| Compound | Symmetry | System | Theory | Remark | Defect formation energy [eV] |
|---|---|---|---|---|---|
| In4Ga3P2As5 | R3m | neutral As-on-P antisite (site 1 of 2), 42-atom cell, from the pure elements | r²SCAN | - | -0.13 |
| orthorhombic Ge$_{3}$Si$_{6}$C | Imm2 | V$_{\mathrm{Ge}}^{×}$ (site 3 of 3), 50-atom cell, chemical potentials of the pure elements | AM05 | doubtful: it includes the strain energy of another functional's geometry | 1.74 |
| V5Pd7 | C2/m | neutral V vacancy (next to 8 Pd and 4 V), 36-atom cell, V-rich | PET-OMat-S (machine-learned potential) | - | 1.73 |
| tetragonal Sr$_{2}$In | I4/mmm | In$_{\mathrm{Sr}}^{×}$, in the indium-rich limit, using a cell of 27 atoms | r²SCAN | - | -0.08 |
| monoclinic Si$_{2}$C | P2/m | V$_{\mathrm{C}}^{×}$ (next to 1 C), in the silicon-rich limit, using a cell of 24 atoms | HSE | doubtful: it includes the strain energy of another functional's geometry | 3.47 |
| trigonal La$_{3}$FeGa$_{3}$Ge$_{2}$ | P31m | Ga$_{\mathrm{Ge}}^{×}$, 27-atom cell, chemical potentials of the pure elements | r2SCAN+rVV10 | doubtful: it includes the strain energy of another functional's geometry | 0.59 |
| orthorhombic InGaAsSb | Pmm2 | As$_{\mathrm{Ga}}^{×}$ (site 1 of 3), 24-atom cell, chemical potentials of the pure elements | r²SCAN | - | 1.72 |
| cubic MoCo$_{2}$Al | Fm$\bar{3}$m | Al$_{\mathrm{Co}}^{×}$, 32-atom cell, chemical potentials of the pure elements | PET-OMat-S (machine-learned potential) | - | 0.71 |
| rhombohedral CaPdNi$_{2}$ | R$\bar{3}$m | V$_{\mathrm{Ca}}^{×}$ (6-fold site), 36-atom cell, chemical potentials of the pure elements | MACE-MPA-0 (machine-learned potential) | - | 3.43 |
| rhombohedral K$_{3}$InCl$_{6}$ | R$\bar{3}$ | Cu$_{\mathrm{i}}^{×}$, 30-atom cell, chemical potentials of the pure elements | HSE | doubtful: it includes the strain energy of another functional's geometry | 1.58 |
| cubic CaLa$_{3}$Se$_{4}$ | Pm$\bar{3}$m | Se$_{\mathrm{Ca}}^{×}$, 32-atom cell, chemical potentials of the pure elements | r²SCAN | doubtful | 0.81 |
| tetragonal GeSi$_{2}$ | P$\bar{4}$m2 | V$_{\mathrm{Si}}^{×}$ (site 3 of 5), in the silicon-rich limit, using a cell of 48 atoms | HSE | doubtful: it includes the strain energy of another functional's geometry | 3.54 |
| monoclinic Sb$_{4}$Te$_{2}$Se | C2/m | V$_{\mathrm{Sb}}^{×}$ (site 4 of 4), 42-atom cell, chemical potentials of the pure elements | DFT-LDA | doubtful: it includes the strain energy of another functional's geometry | 1.80 |
| tetragonal GdPt$_{2}$Ge$_{2}$ | P4/nmm | V$_{\mathrm{Pt}}^{×}$ (4-fold site), 30-atom cell, chemical potentials of the pure elements | TM | doubtful: it includes the strain energy of another functional's geometry | 1.45 |
| Y2Pt3PdGe4 | P-4m2 | neutral Pt vacancy (4-fold site), 30-atom cell, from the pure elements | r²SCAN | - | 1.90 |
| rhombohedral Hf$_{2}$CSn | R3m | V$_{\mathrm{Hf}}^{×}$ (site 1 of 2), 28-atom cell, chemical potentials of the pure elements | HSE | doubtful: it includes the strain energy of another functional's geometry | 4.42 |
| orthorhombic Ga$_{8}$As$_{5}$Sb$_{3}$ | Pmm2 | V$_{\mathrm{Sb}}^{×}$ (site 1 of 2), 32-atom cell, chemical potentials of the pure elements | HSE | doubtful: it includes the strain energy of another functional's geometry | 3.06 |
| cubic RhAuCuZn | F$\bar{4}$3m | V$_{\mathrm{Zn}}^{×}$, 32-atom cell, chemical potentials of the pure elements | GGA-PBEsol | - | 2.08 |
| Y2PtCu4Ga3 | P-4m2 | neutral Pt-on-Ga antisite (5-fold site), 30-atom cell, from the pure elements | GGA-PBEsol | - | -0.04 |
| tetragonal Zr$_{3}$Pd$_{4}$Sb$_{4}$ | I$\bar{4}$2m | Zr$_{\mathrm{Sb}}^{×}$ (site 1 of 2), 33-atom cell, chemical potentials of the pure elements | GGA-PBEsol | - | 3.65 |
| NbPd14Au | P4/mmm | neutral Au-on-Pd antisite (site 2 of 5), 32-atom cell, from the pure elements | GGA-PBEsol | - | -0.24 |
| monoclinic Ba$_{2}$SiSe$_{5}$ | Cm | V$_{\mathrm{Si}}^{×}$, 32-atom cell, chemical potentials of the pure elements | rev-vdW-DF2 | doubtful: it includes the strain energy of another functional's geometry | 2.99 |
| KNaMg2P2 | P4mm | neutral Mg vacancy, 24-atom cell, from the pure elements | GGA-PBEsol | doubtful | 3.48 |
| Pd4Zn2GaSn | P4/mmm | neutral Pd-on-Zn antisite (14-fold site), 32-atom cell, from the pure elements | HSE | doubtful: it includes the strain energy of another functional's geometry | -0.49 |
| triclinic CuSbS$_{2}$ | P$\bar{1}$ | V$_{\mathrm{S}}^{×}$ (3-fold site), 32-atom cell, chemical potentials of the pure elements | HSE | doubtful: it includes the strain energy of another functional's geometry | 1.94 |
| trigonal In$_{5}$AlN$_{2}$As$_{4}$ | P3m1 | V$_{\mathrm{N}}^{×}$ (4-fold site), 36-atom cell, chemical potentials of the pure elements | GGA-PBEsol | - | -0.42 |
| trigonal Sn$_{3}$As$_{2}$Se$_{6}$ | P$\bar{3}$ | V$_{\mathrm{Se}}^{×}$, 33-atom cell, chemical potentials of the pure elements | MS0 | doubtful: it includes the strain energy of another functional's geometry | 0.89 |
| NbWMo6 | P4/mmm | neutral Mo-on-Nb antisite, 32-atom cell, from the pure elements | r²SCAN | - | 0.41 |
| monoclinic RhPt$_{2}$Bi$_{4}$ | C2/m | Rh$_{\mathrm{Bi}}^{×}$ (5-fold site), 28-atom cell, chemical potentials of the pure elements | GGA-PBEsol | - | 2.33 |
| tetragonal SrCaIr$_{2}$Si$_{2}$ | P4mm | V$_{\mathrm{Ca}}^{×}$, 24-atom cell, chemical potentials of the pure elements | r²SCAN | - | 2.24 |
| hexagonal Fe$_{3}$Al$_{2}$Si | P6$_{3}$/mmc | V$_{\mathrm{Al}}^{×}$, 36-atom cell, chemical potentials of the pure elements | PET-OMat-S (machine-learned potential) | - | 2.49 |
| BaPt2CuGa4 | R-3m | neutral O interstitial, 32-atom cell, from the pure elements | SevenNet-l3i5 (machine-learned potential) | - | -3.43 |